formula  space group  theory  result
La2Ir4GaGe3  P-4m2  DFT-r2SCAN  C11 209 GPa; C12 141 GPa; C13 126 GPa; C33 230 GPa; C44 61.8 GPa; C66 40.2 GPa
NiRu2B2 (nickel ruthenium boride)  P4/mbm  DFT-r2SCAN  C11 471 GPa; C12 268 GPa; C13 245 GPa; C33 520 GPa; C44 156 GPa; C66 168 GPa
Sc3Zr5  Pmm2  DFT-r2SCAN  C44 37.0 GPa; C55 43.5 GPa; C66 36.4 GPa
Er4Ni2InGe4 (erbium nickel indium germanide)  C2/m  DFT-r2SCAN  C11 181 GPa; C12 70.4 GPa; C13 41.6 GPa; C22 180 GPa; C23 64.0 GPa; C33 189 GPa
C14H11O4Rb  C2/c  r2SCAN+rVV10  C11 43.2 GPa; C12 4.6 GPa; C13 8.8 GPa; C22 17.0 GPa; C23 9.2 GPa; C33 30.9 GPa
WRbOBr4  C2/m  r2SCAN+U+rVV10  C46 -3.6 GPa
Y-Mg-Au compound YMgAu4  C2/m  DFT-r2SCAN  C46 -11.5 GPa
C4H9N4Sb  P-1  r2SCAN+rVV10  C11 12.7 GPa; C12 8.0 GPa; C13 8.9 GPa; C22 19.4 GPa; C23 9.0 GPa; C33 15.3 GPa
C8H8AgF3N4O3S  P-1  r2SCAN+rVV10  C24 -5.6 GPa; C25 -0.5 GPa; C26 -0.5 GPa; C34 -7.4 GPa; C35 8.8 GPa; C36 -0.3 GPa
Zr3PtN (zirconium platinum nitride)  Cmcm  DFT-r2SCAN  C44 73.8 GPa; C55 102 GPa; C66 91.7 GPa
C12H20O4  P2_1  r2SCAN+rVV10  C11 16.9 GPa; C12 7.0 GPa; C13 11.0 GPa; C22 25.5 GPa; C23 2.2 GPa; C33 28.5 GPa
Hf3Zr  Imm2  DFT-r2SCAN  C11 183 GPa; C12 65.0 GPa; C13 70.0 GPa; C22 193 GPa; C23 65.2 GPa; C33 182 GPa
Na2Y3Te4O12Cl3  C2/c  DFT-r2SCAN  C46 -7.3 GPa
MgHgSe2 (magnesium mercury selenide)  Cm  r2SCAN+rVV10  C46 -5.4 GPa
C3H6S4  P2_1/c  r2SCAN+rVV10  C46 0.3 GPa
YBi3V4O16 (yttrium bismuth vanadium oxide)  C222  DFT-r2SCAN  C11 295 GPa; C12 90.1 GPa; C13 90.9 GPa; C22 142 GPa; C23 120 GPa; C33 143 GPa